{"compound": "amorphous-phase InGaZnO₄", "system": "Zn atom (neighbours O at 1.89, 1.94, 1.95 and 1.99 Å; nearest metal Zn at 2.90 Å; 2.52 Å from the defect) at interstitial H (charge +1; as a hydroxyl; nearest metals In at 2.4 Å, Zn at 2.5 Å, Zn at 2.6 Å, In at 2.6 Å and Ga at 2.7 Å)", "method": "r²SCAN", "remark": "not checked against measurements; a learned potential made the glass; without the cell's charged background, about 0.2 eV higher per unit of positive charge; with the core hole its sign may differ", "initial-state Zn 1s binding-energy shift (relative to its element's mean in the defect-free film) [eV]": 0.25, "initial-state Zn 1s binding-energy shift (relative to the same atom without the defect) [eV]": 0.45}